According to WC, ZrNbCN [P4/mmm] has a near-Fermi-level density of states (DOS, window half-width ≈ 0.2 eV) of 0.361 states/eV per atom and a Fermi-surface average of vF of 7.825 10⁵ m/s.
At the PBEsol+SOC level, HfAg5 [P4/mmm] (remark: doubtful: it includes the strain energy of another functional's geometry) shows a formation energy from the elements of 0.0 eV atom⁻¹.
At the CAM-B3LYP level, Hf2PtNiGe2 [R3m] shows a theoretical energy band gap of 3.3 eV.
At the vdW-DF-cx level, CdHg2Zn3S6 [P3m1] shows a hole effective mass (harmonic mean over directions) of 0.247 m0.
At the r2SCAN meta-GGA level, Cd2Ge2P3Sb [C2] shows a volume of 24 Å³/atom.
At the DFT (PBEsol) level, ordered ZnS0.25Te0.75 [P3m1] (remark: without LO-TO splitting) shows a highest optical phonon frequency at Γ of 304 1/cm.
At the DFT (PBEsol) level, Zn4OTeS2 [P-42m] shows a volume of 19 Å³/atom.
At the rVV10 level, In2Bi2Se5 [P-3m1] shows a lowest optical-branch frequency at the BZ center (negative for an imaginary mode) of -33.13 1/cm.
According to HSE06 hybrid DFT, CaZnSi2 [R-3m] (remark: doubtful) has a near-Fermi-level density of states (DOS, window half-width ≈ 0.2 eV) of 0.337 states/eV per atom.
At the HSE06 hybrid DFT level, GeHfO4 [C2221] shows a theoretical energy band gap of 6.2 eV.
According to DFT (PBEsol), NbIrPb [F-43m] has a Hill shear modulus of 58.62 GPa, a VRH-averaged elastic modulus E of 158.2 GPa, a C11 of 254.2 GPa, a C12 of 135.8 GPa and a C44 of 58.26 GPa.
At the DFT (PBEsol) level, Ga4AlAs2Bi3 [Imm2] (in the Ga4AlAs2Sb3 lattice) shows a near-Fermi-level density of states (DOS, window half-width ≈ 0.2 eV) of 0.035 states/eV per atom.
At the GFN1-xTB (tight binding) level, BeCu2Cl4 [I-42m] shows a bulk modulus B of 34 GPa.
At the r²SCAN+D3(BJ)-ATM level, Na2CdSnS4 [I-4] shows a theoretical smallest direct gap of 2.451 eV.
According to r²SCAN+D3(BJ)-ATM, Rb2LaYTe4 [P2/m] has a volume of 39 Å³/atom.
According to HISS, BaCaBeSb2 [Cmc21] (+1.6% biaxial strain in the (100) plane) has a theoretical smallest direct gap of 1.153 eV, an elastic strain energy of 3.457 meV/atom and a mean in-plane normal stress in the tension-positive convention of 1.132 GPa.